First-principles data

Mn2Br3Cl (P-3m1) by PBE => net magnetization 0.83 μB per atom
Cd3(AsO4)2 (P-1) by r2SCAN => net magnetization 0.00 μB per atom
NaCaP (P-62m) by r2SCAN => net magnetization 0.00 μB per atom
(SeCl3)(ClO4) (P-3) by r2SCAN+D4 => net magnetization 0.00 μB per atom
PbBiO2I (Cmcm) by optB86b-vdW => net magnetization 0.00 μB per atom
BeCO3 (P4_122) by r2SCAN => net magnetization 0.00 μB per atom
chalcopyrite ZnSnAs2 (I-42d) by PBE => net magnetization 0.00 μB per atom
Sr2NbHO3 (Immm) by r2SCAN => net magnetization 0.00 μB per atom